According to r2SCAN+U, Fe1 Hf1 O6 Sb1 in P4<sub>2</sub>nm, tetragonal has a V<sub>zz</sub>(Fe) of 2.52 ×10²¹ V/m², a η<sub>Q</sub>(Fe) of 0.14, a V<sub>zz</sub>(Hf) of 17.2 ×10²¹ V/m², a η<sub>Q</sub>(Hf) of 0.43, a magnitude of the Hf quadrupole coupling constant of 1405 MHz and a frequency of the uppermost Hf NQR line of 295 MHz.
At the DFT (r2SCAN) level, Bi3 Cl1 O4 in C2/c, monoclinic shows an electron effective mass at 2° from c* of 0.30 m_e, a conduction-band effective mass along b of 0.37 m_e and an electron effective mass at 2° from the a axis of 0.52 m_e.
According to DFT (r2SCAN), Pd7B3 in P63mc has an ε′(633 nm) of -3.6 and an ε<sub>2</sub> at 633 nm of 15.
At the DFT (r2SCAN) level, Au1 Rh2 Sc3 in P4/mmm, tetragonal shows an average volume per atom of 18 Å^3/atom.
According to hybrid DFT (HSE06), Br6 Cr1 Cs3 in P2<sub>1</sub>/c, monoclinic has a calculated bandgap energy of 3.3 eV.
At the r2SCAN+rVV10 level, C<sub>6</sub>H<sub>10</sub>HgO<sub>2</sub> in P2<sub>1</sub>/c, monoclinic shows a mean atoms-in-molecules (AIM) basin volume for Hg of 24.8 Å^3, a mean atoms-in-molecules (AIM) basin volume for H of 6.6 Å^3, a mean atoms-in-molecules (AIM) basin volume for C of 9.1 Å^3 and a mean atoms-in-molecules (AIM) basin volume for O of 16.8 Å^3.
According to DFT (r2SCAN), potassium aluminum tetrafluoride (KAlF<sub>4</sub>) in P4/mmm, tetragonal has an electron effective mass in the ab plane of 0.55 m_e and an electron effective mass m<sub>e</sub>* along the c direction of 0.56 m_e.
According to r2SCAN+rVV10, Bi1 In2 Mn1 S6 in P2<sub>1</sub>/m, monoclinic has an effective mass of electrons of 2.10 m_e.
According to DFT (r2SCAN), Ca3Zn2Sn4 in C2/m has an ε′(633 nm) of 12 and an ε<sub>2</sub> at 633 nm of 25.
According to r2SCAN + SOC, titanium trisulfide (TiS<sub>3</sub>) in P2<sub>1</sub>/m, monoclinic has a spin-orbit-induced spin splitting in the valence band of 0.00 meV, a k-linear spin-splitting coefficient of the valence band of 0.00 eV Å, a conduction-band spin splitting of 0.00 meV and a conduction-band spin-splitting coefficient α of 0.00 eV Å.
At the DFT (r2SCAN) level, B7 Co1 Nb3 in Cmcm, orthorhombic shows a Nb 4d orbital occupancy per atom of 4.1, an occupied Nb 4d band center relative to the Fermi level of -4.32 eV, a Co 3d orbital occupancy per atom of 7.8, an occupied Co 3d band center relative to the Fermi level of -2.97 eV, a B 2p orbital occupancy per atom of 2.5 and an occupied B 2p band center relative to the Fermi level of -6.12 eV.
At the r2SCAN+U level, Sr2UMoO6 in P21/c shows a conduction-band effective mass along b of 2.5 m_e, an electron effective mass at 7° from the a axis of 2.6 m_e and an electron effective mass at 7° from c* of 3.5 m_e.